| crystal | system | theory | remark | result |
|---|---|---|---|---|
| SiHCl3* → SiHCl2* + Cl* on Si-terminated CoSi2(111) with 16.1 Si/nm² preadsorbed | surface cell area 1.12 nm² | harmonic transition-state theory on rev-vdW-DF2 | this method missed its lab check on clean surfaces' barriers | log10(k_f/s⁻¹) at 200 °C 5.9; log10(k_f/s⁻¹) at 300 °C 7.0; log10(k_f/s⁻¹) at 400 °C 7.8; log10 of the site-normalized backward rate constant in s⁻¹ at unit coverages, 300 °C -0.1; log₁₀ of the surface reaction probability per collision from the gas phase at 300 °C -6.1 |
| H loss from adsorbed CH3CH2OH to give CH2CH2OH* and H* on Ir(111) after preadsorption of 1.9 C5H5 per nm² | surface cell area 1.61 nm² | harmonic transition-state theory on r2SCAN+rVV10//rev-vdW-DF2 | the same calculation in rev-vdW-DF2 missed its lab check on clean surfaces' barriers; the layer has a lower arrangement that the search missed | log10(k_f/s⁻¹) at 200 °C 5.2; log10(k_f/s⁻¹) at 300 °C 6.3; log10(k_f/s⁻¹) at 400 °C 7.2; log10 of the site-normalized backward rate constant in s⁻¹ at unit coverages, 300 °C 4.4 |
| breakdown of Al(CH3)2F already adsorbed on rhodium (211) into Al(CH3)F* and CH3* | - | harmonic transition-state theory on optB88-vdW//rev-vdW-DF2 | the same calculation in rev-vdW-DF2 missed its lab check on barriers | log10(k_f/s⁻¹) at 200 °C 12.3; log10(k_f/s⁻¹) at 300 °C 12.3; log10(k_f/s⁻¹) at 400 °C 12.3; log10 of the site-normalized backward rate constant in s⁻¹ at unit coverages, 300 °C 9.7; log₁₀ of the surface reaction probability per collision from the gas phase at 300 °C 0.0 |
| SiH2Cl2* → SiHCl2* + H* on Si-terminated Mo3Si(110) with 8.9 Si/nm² preadsorbed | surface cell area 1.35 nm² | harmonic transition-state theory on rev-vdW-DF2 | this method missed its lab check on clean surfaces' barriers | log10(k_f/s⁻¹) at 200 °C 8.6; log10(k_f/s⁻¹) at 300 °C 9.1; log10(k_f/s⁻¹) at 400 °C 9.4; log10 of the site-normalized backward rate constant in s⁻¹ at unit coverages, 300 °C 2.5; log₁₀ of the surface reaction probability per collision from the gas phase at 300 °C -2.9 |
| step Si2H6* + Br* -> SiH3SiH2* + HBr* on Si-terminated tetragonal MoSi2(112) at 6.5 Br per nm² precoverage | surface cell area 1.24 nm² | harmonic transition-state theory on rev-vdW-DF2 | this method missed its lab check on clean surfaces' barriers; the surface itself rearranges; the layer has a lower arrangement that the search missed; the barrier may be too high, as the path starts above the reactants' lowest state; the layer rearranges into a higher form than its reference, and a lower one may exist | log10 of the forward rate coefficient in s⁻¹ per surface site at 200 °C, for unit coverages of the reactants -9.3; log10 of the forward rate coefficient in s⁻¹ per surface site at 300 °C, for unit coverages of the reactants -5.6; log10 of the forward rate coefficient in s⁻¹ per surface site at 400 °C, for unit coverages of the reactants -2.9 |
| surface reaction CoCl2(ads) → CoCl(ads) + Cl(ads) on Al/Co-terminated CoAl(110) initially covered with 6.6 H adatoms per nm² | surface cell area 0.91 nm² | harmonic transition-state theory on rev-vdW-DF2 | this method missed its lab check on clean surfaces' barriers; the saddle is mainly another motion than the bond's breaking | log10(k_f/s⁻¹) at 200 °C 12.9; log10(k_f/s⁻¹) at 300 °C 12.8; log10(k_f/s⁻¹) at 400 °C 12.8; log10 of the site-normalized backward rate constant in s⁻¹ at unit coverages, 300 °C 8.1; log10 of the probability of reaction per impinging gas molecule at 300 °C, provided the layer does not block it 0.0 |
| the reaction iPr-amd* → CH3CH(CH3)NC(CH3)N* + CH3CHCH3* on Al/Cu-terminated θ-CuAl2(101) | iPr-amd: N,N'-diisopropylacetamidinate | harmonic transition-state theory on optB88-vdW//rev-vdW-DF2 | the same calculation in rev-vdW-DF2 missed its lab check on barriers | log10(k_f/s⁻¹) at 200 °C -1.4; log10(k_f/s⁻¹) at 300 °C 1.3; log10(k_f/s⁻¹) at 400 °C 3.2; log10 of the site-normalized backward rate constant in s⁻¹ at unit coverages, 300 °C -4.7 |
| SiH2I2* → SiHI2* + H* on Cl-precovered, Si-terminated NbSi2(10-12) (9.1 Cl/nm²) | surface cell area 1.53 nm² | harmonic transition-state theory on r2SCAN+rVV10//rev-vdW-DF2 | the same calculation in rev-vdW-DF2 missed its lab check on clean surfaces' barriers; the surface itself rearranges; the layer rearranges into a lower form than its reference; it may split as it lands; the layer has a lower arrangement that the search missed; counts from the reactant's rearranged layer; the top may be too high, as its layer is in a higher form than the reactant's; the search may have missed a lower arrangement of the layer; may include a further rebuilding of the surface | log10(k_f/s⁻¹) at 200 °C -8.1; log10(k_f/s⁻¹) at 300 °C -4.4; log10(k_f/s⁻¹) at 400 °C -1.7 |
| reaction cyclo[CH(SiI2)CHCHCHCH]* → (Cp)* + SiI2* on Si-terminated Mo5Si3(110) | - | harmonic transition-state theory on r2SCAN+rVV10//rev-vdW-DF2 | the same calculation in rev-vdW-DF2 missed its lab check on barriers | log10(k_f/s⁻¹) at 200 °C 3.0; log10(k_f/s⁻¹) at 300 °C 4.9; log10(k_f/s⁻¹) at 400 °C 6.2; log10 of the site-normalized backward rate constant in s⁻¹ at unit coverages, 300 °C 6.4 |
| the reaction Ru(acac)2(CO)2* → Ru(acac)(CO)2* + acac* on Ru(10-15) precovered with 4.1 CH3 per nm² | 1.69 nm² cell, acac: acetylacetonate | harmonic transition-state theory on optB88-vdW//rev-vdW-DF2 | the same calculation in rev-vdW-DF2 missed its lab check on clean surfaces' barriers; DFT didn't follow the whole path; may be too fast, as any rise to the separated fragments isn't counted | log10(k_f/s⁻¹) at 200 °C 6.0; log10(k_f/s⁻¹) at 300 °C 7.1; log10(k_f/s⁻¹) at 400 °C 7.8 |
| the reaction SiH2I2* → SiH2I* + I* on Si-terminated IrSi(011) (axes b < a < c) precovered with 4.4 PF3 per nm² | 1.57 nm² cell | harmonic transition-state theory on rev-vdW-DF2 | this method missed its lab check on clean surfaces' barriers | log10(k_f/s⁻¹) at 200 °C -1.5; log10(k_f/s⁻¹) at 300 °C 0.7; log10(k_f/s⁻¹) at 400 °C 2.3; log10 of the probability of reaction per impinging gas molecule at 300 °C, provided the layer does not block it -13.4 |
| elementary step Mo(NH3)(PF3)2* → Mo(NH3)(PF3)* + PF3* on the Mo/N termination of β-Mo2N(001) | - | harmonic transition-state theory on rev-vdW-DF2 | this method missed its lab check on barriers; the path may rise further; only an estimate, as no saddle converged; further bonds break past the saddle | log10(k_f/s⁻¹) at 200 °C 8.6; log10(k_f/s⁻¹) at 300 °C 9.7; log10(k_f/s⁻¹) at 400 °C 10.4; log10 of the site-normalized backward rate constant in s⁻¹ at unit coverages, 300 °C 13.1 |
| Zr(CH3C(CH2)CH3)Br3(ads) → ZrBr3(ads) + CH3C(CH2)CH3(ads) on D0₂₃ ZrAl3(110) (Al-terminated) | - | harmonic transition-state theory on RPBE//rev-vdW-DF2 | close to its periodic image, so may depend on the cell's size | log10(k_f/s⁻¹) at 200 °C 3.1; log10(k_f/s⁻¹) at 300 °C 4.9; log10(k_f/s⁻¹) at 400 °C 6.2; log10 of the site-normalized backward rate constant in s⁻¹ at unit coverages, 300 °C 5.3 |
| the reaction Al(CH3)(Cp)* → Al(Cp)* + CH3* on Al-terminated Ni2Al3(10-11) | - | harmonic transition-state theory on rev-vdW-DF2 | this method missed its lab check on barriers; the barrier may be too low, as DFT didn't follow the whole path | log10(k_f/s⁻¹) at 200 °C 9.5; log10(k_f/s⁻¹) at 300 °C 10.3; log10(k_f/s⁻¹) at 400 °C 11.0; log10 of the site-normalized backward rate constant in s⁻¹ at unit coverages, 300 °C 5.6 |
| SiIN(CH3)2(a) → SiN(CH3)2(a) + I(a) on Ti5Si3(0001)-Si/Ti | - | harmonic transition-state theory on optB88-vdW//rev-vdW-DF2 | the same calculation in rev-vdW-DF2 missed its lab check on barriers; the program warned about an electronic state | log10(k_f/s⁻¹) at 200 °C 2.8; log10(k_f/s⁻¹) at 300 °C 4.6; log10(k_f/s⁻¹) at 400 °C 5.8; log10 of the site-normalized backward rate constant in s⁻¹ at unit coverages, 300 °C -3.7 |
| Ni(CH2CHCH2)2* → Ni(CH2CHCH2)* + CH2CHCH2* on Cl-precovered, Si-terminated NiSi2(111) (7.8 Cl/nm²) | surface cell area 1.15 nm² | harmonic transition-state theory on optB88-vdW//rev-vdW-DF2 | the same calculation in rev-vdW-DF2 missed its lab check on clean surfaces' barriers; it may split as it lands; the surface itself rearranges; the layer rearranges into a higher form than its reference, and a lower one may exist; may be too fast, as any rise to the separated fragments isn't counted | log10(k_f/s⁻¹) at 200 °C 0.2; log10(k_f/s⁻¹) at 300 °C 2.1; log10(k_f/s⁻¹) at 400 °C 3.4 |
| dissociation of adsorbed HCOOH into adsorbed COOH and H on CO-precovered Mo(321) (9.0 CO per nm²) | surface cell area 1.11 nm² | harmonic transition-state theory on r2SCAN+rVV10//rev-vdW-DF2 | the same calculation in rev-vdW-DF2 missed its lab check on clean surfaces' barriers; the surface itself rearranges; the layer has a lower arrangement that the search missed; the layer rearranges into a higher form than its reference, and a lower one may exist; the search may have missed a lower arrangement of the layer | log10(k_f/s⁻¹) at 200 °C 7.2; log10(k_f/s⁻¹) at 300 °C 8.1; log10(k_f/s⁻¹) at 400 °C 8.8 |
| reaction Ni(iPr-dad)2* → Ni(iPr-dad)* + iPr-dad* on Al-terminated NiAl(100) | iPr-dad: 1,4-diisopropyl-1,4-diazabutadiene | harmonic transition-state theory on optB88-vdW//rev-vdW-DF2 | the same calculation in rev-vdW-DF2 missed its lab check on barriers; the path may rise further; only an estimate, as no saddle converged | log10(k_f/s⁻¹) at 200 °C 11.5; log10(k_f/s⁻¹) at 300 °C 11.7; log10(k_f/s⁻¹) at 400 °C 11.8; log10 of the site-normalized backward rate constant in s⁻¹ at unit coverages, 300 °C -29.0; log₁₀ of the surface reaction probability per collision from the gas phase at 300 °C 0.0 |
| surface reaction Si2H6_ad → SiH3SiH2_ad + H_ad on Si-terminated WSi2(112) (tetragonal phase) in the presence of 16.9 coadsorbed F per nm² | surface cell area 1.24 nm² | harmonic transition-state theory on r2SCAN+rVV10//rev-vdW-DF2 | the same calculation in rev-vdW-DF2 missed its lab check on clean surfaces' barriers; the surface itself rearranges; the layer rearranges into a lower form than its reference; the layer has a lower arrangement that the search missed; counts from the reactant's rearranged layer; the top may be too high, as its layer is in a higher form than the reactant's; may include a further rebuilding of the surface | log10(k_f/s⁻¹) at 200 °C -3.0; log10(k_f/s⁻¹) at 300 °C -0.5; log10(k_f/s⁻¹) at 400 °C 1.3; log10 of the site-normalized backward rate constant in s⁻¹ at unit coverages, 300 °C 3.0 |
| surface reaction SiH3SiH2* → SiH3* + SiH2* on the Si termination of HfSi(210) indexed with b < c < a | - | harmonic transition-state theory on rev-vdW-DF2 | this method missed its lab check on barriers; an adsorbate has partly split | log10(k_f/s⁻¹) at 200 °C 4.7; log10(k_f/s⁻¹) at 300 °C 6.2; log10(k_f/s⁻¹) at 400 °C 7.2 |
| the reaction Hf(N(CH3)2)4(NH2)* → Hf(HN(CH3)2)(N(CH3)2)3(NH)* on Hf/N-terminated HfN(100) | - | harmonic transition-state theory on rev-vdW-DF2 | this method missed its lab check on barriers | log10(k_f/s⁻¹) at 200 °C 1.4; log10(k_f/s⁻¹) at 300 °C 3.2; log10(k_f/s⁻¹) at 400 °C 4.5; log10 of the reverse rate constant in s⁻¹ at 300 °C 4.2 |
| reaction Si2Cl6* → 2 SiCl3* on Co/Si-terminated CoSi(100) precovered with 20.5 Co per nm² | surface cell area 1.17 nm² | harmonic transition-state theory on RPBE//rev-vdW-DF2 | it may split as it lands; the path may rise further; only an estimate, as no saddle converged; may be too fast, as any rise to the separated fragments isn't counted; further bonds break past the saddle; the reactant is unbound in this method, so this means little | log10(k_f/s⁻¹) at 200 °C 11.8; log10(k_f/s⁻¹) at 300 °C 11.9; log10(k_f/s⁻¹) at 400 °C 11.9 |
| reaction CNH* → NH* + C* on Al/Cu-terminated η2-CuAl(001) (axes b < c < a) | - | harmonic transition-state theory on optB88-vdW//rev-vdW-DF2 | the same calculation in rev-vdW-DF2 missed its lab check on barriers; the surface itself rearranges | log10(k_f/s⁻¹) at 200 °C 2.1; log10(k_f/s⁻¹) at 300 °C 4.0; log10(k_f/s⁻¹) at 400 °C 5.4; log10 of the site-normalized backward rate constant in s⁻¹ at unit coverages, 300 °C -0.1 |
| reaction Ti(N(CH3)2)2(NH2)(Cp)* → Ti(HN(CH3)2)(N(CH3)2)Cp(NH)* on N/Ti-terminated TiN(100) | - | harmonic transition-state theory on RPBE//rev-vdW-DF2 | further bonds break past the saddle | log10(k_f/s⁻¹) at 200 °C -0.4; log10(k_f/s⁻¹) at 300 °C 1.9; log10(k_f/s⁻¹) at 400 °C 3.4; log10 of the reverse rate constant in s⁻¹ at 300 °C 2.5 |